DFT results

According to r2SCAN+rVV10+SOC, an atomically thin sheet of orthorhombic TiGeTe$_{4}$ (Cmc2$_{1}$, #36) (1-layer slab) has a conduction band minimum below the vacuum level of 4.15 eV.